At the r2SCAN meta-GGA level, Ge$_4$S$_2$SeTe [R3m, No. 160] shows a formation energy of -0.12 eV per atom.
At the rMS-RPBEl level, Pd$_6$HfGe$_4$ [P$\bar{6}$m2, No. 187] (remark: doubtful: it includes the strain energy of another functional's geometry) shows a formation energy of -0.61 eV per atom.
At the AM05 level, NaSrGaF$_6$ [P312, No. 149] (remark: doubtful: it includes the strain energy of another functional's geometry) shows a formation energy of -3.05 eV per atom.
At the HSE06 hybrid DFT level, Y5Pd4In [P4/mmm] (remark: doubtful: it includes the strain energy of another functional's geometry) shows a formation energy of -0.94 eV per atom.
According to r²SCAN+SOC, Zr$_4$WZn$_3$ [P4/mmm, No. 123] (remark: doubtful: it includes the strain energy of another functional's geometry) has a formation energy of -0.21 eV per atom.
According to DFT-LDA, MgSn$_2$O$_5$ [Cmc2$_1$, No. 36] (remark: doubtful: it includes the strain energy of another functional's geometry) has a formation energy of -2.25 eV per atom.
According to r2SCAN meta-GGA, Y$_2$Sc$_6$SbAs$_7$ [Imm2, No. 44] has a formation energy of -1.57 eV per atom.
According to DFT (PBEsol), La$_2$PdIn$_2$ [C2/m, No. 12] has a formation energy of -0.60 eV per atom.
According to DFT (PBEsol), Zn$_2$OSe [I$\bar{4}$2d, No. 122] has a formation energy of -0.99 eV per atom.
According to DFT-LDA, SrCaGa$_2$ [Amm2, No. 38] (remark: doubtful: it includes the strain energy of another functional's geometry) has a formation energy of -0.51 eV per atom.
According to MACE-MPA-0 (machine-learned potential), HfZr$_3$P$_3$O [Immm, No. 71] has a formation energy of -1.55 eV per atom.
At the optPBE-vdW level, Pb$_5$SSe$_2$Te$_2$ [C2/m, No. 12] (remark: doubtful: it includes the strain energy of another functional's geometry) shows a formation energy of -0.54 eV per atom.